DFT results

Compound  Symmetry  System  Theory  γ<sub>surf</sub> [J m-2]
Ag1 Ba3 Bi2 Hg1 K1  No. 25  (010) surface  r2SCAN+rVV10  0.5